Calculated properties

With rev-vdW-DF2, we obtain for tetragonal HfNi8 (I4/mmm) a computed band gap of 0.00 eV. With rMS-RPBEl, we obtain for the (10-10) facet of rhombohedral sodium azide (R-3m) (6.3 Å thin film) a computed band gap of 2.92 eV. With HSE06, we obtain for the (010) facet of monoclinic AuCdCs2O (P21/m) (7.3 Å thin film) a computed band gap of 0.00 eV. With HSE06+D3, we obtain for a sheet of ScTeI (Pmmn) (2 layers) a computed band gap of 1.54 eV.